Computed values

cubic Rb2KNiF6 in Fm-3m, neutral rubidium antisite on the potassium site, 40-atom supercell
functional: r2SCAN
density of states within about 0.4 eV of the Fermi level: 0.162 states/eV per atom
spin polarisation near the Fermi level: 99.63 %
net spin moment of the cell: 4 μB
largest spin moment on one atom: 0.981 μB

In2AlSb3 in Pmmn, (001) surface, 10.5 Å film
functional: HISS
theoretical band gap: 0.00 eV